Calculated properties

Crystal  Symmetry  Method  Result
FeMn₃Sb₄  P6₃/mmc, #194  DFT (r2SCAN)  cell volume per atom 20.9 Å³ per atom
GePtSe  Pca2₁, #29  r²SCANh  magnetization M 0.00 Bohr magnetons per atom
AsCsSn  P4̄3m, #215  r²SCAN+rVV10  E_form -0.42 eV/atom
L10 RhV  -  DFT (PBE)  magnetization M 0.00 Bohr magnetons per atom